* Te2S3 [I4/mmm, No. 139]: r2SCAN+rVV10 average volume per atom 25.4 Å³/atom
* Ni(BF4)F2 [R-3m, No. 166]: r2SCAN+U calculated density 3.68 g/cm^3, energy above the lowest-energy combination of other phases 143 meV/atom
* LiPtSn intermetallic [P6_3/mmc, No. 194]: a learned potential, on a structure that the potential relaxed and DFT didn't volume of the MLFF-optimized structure without DFT optimization 16.86 Å³/atom, MLFF formation energy E_form of the MLFF-optimised structure without DFT re-optimisation -0.632 eV/atom, MLP-predicted formation energy with respect to competing phases for a structure relaxed by the MLP only, without DFT 3 meV/atom
* scandium tin boride (Sc3Sn4B) [I-4m2, No. 119]: r²SCAN theoretical band gap Eg 0.00 eV
* Ti3Mn3Sn2 [Pn-3m]: r²SCAN largest local moment 3.56 μB, Js 0.50 T, absolute DOS spin polarization at EF 1 %
* La2ZnRhSe6 [P21/c]: r2SCAN+rVV10 ΔHf -1.44 eV/atom
* gadolinium molybdenum oxide (Gd2MoO5) [P4/m, No. 83]: r²SCAN calculated density 7.46 g/cm^3, energy above the lowest-energy combination of other phases 21 meV/atom, energy of cohesion 6.65 eV/atom
* alphaII-VO(PO4), (001) surface plane: r2SCAN+rVV10 ionization potential (IP) 7.97 eV